* ZnIn2TiO6 in R3, ε = -4.5% along [0001], all other strain components zero: PBEsol E_strain 14.14 meV per atom, uniaxial stress (+ tensile, − compressive) -9.177 GPa
* Hg3SSe2 in P3m1, -2.4% uniaxial strain along [11-20]: PBEsol E_strain 1.907 meV per atom, uniaxial stress (+ tensile, − compressive) -0.952 GPa
* wurtzite InN, +3.6% [1-100]/[11-20] shear strain: r2SCAN E_strain 3.596 meV per atom, shear stress τ 2.032 GPa
* Bi2O2Te in I4/mmm, +0.8% biaxial strain parallel to (110): MACE-MPA-0 (machine-learned potential) E_strain 1.282 meV per atom, average in-plane stress (tensile positive) 1.225 GPa
* MgCd4S2Se3 in R3m, -4.5% uniaxial strain parallel to [0001]: r2SCAN E_strain 10.79 meV per atom, uniaxial stress (+ tensile, − compressive) -2.741 GPa
* MgMoN2 in P6_3/mmc, +3% biaxial strain parallel to (0001): r2SCAN E_strain 35.91 meV per atom, average in-plane stress (tensile positive) 19.02 GPa
* InAl3As2Sb2 in R3m, -3% biaxial strain in the (0001) plane: PET-OMAD-S (machine-learned potential) E_strain 18.28 meV per atom, average in-plane stress (tensile positive) -3.687 GPa
* CaSnO3 in R-3, -1% biaxial strain parallel to (0001): LDA E_strain 2.520 meV per atom, average in-plane stress (tensile positive) -3.110 GPa
* chalcopyrite-type ZnSiP2, +1% biaxial strain parallel to (100): PET-OMAD-S (machine-learned potential) E_strain 1.710 meV per atom, average in-plane stress (tensile positive) 1.412 GPa
* CsRbTl2Hg2S4 in P2, +1% biaxial strain in the (001) plane: PBEsol E_strain 0.325 meV per atom, average in-plane stress (tensile positive) 0.153 GPa
* ordered Cd0.6Hg0.4S in R3m, -3% uniaxial strain parallel to [0001]: r2SCAN E_strain 4.541 meV per atom, uniaxial stress (+ tensile, − compressive) -1.839 GPa
* ordered FeAl1.5Ga0.5 in C2, +0.5% biaxial strain parallel to (001): PBEsol E_strain 0.621 meV per atom, average in-plane stress (tensile positive) 1.567 GPa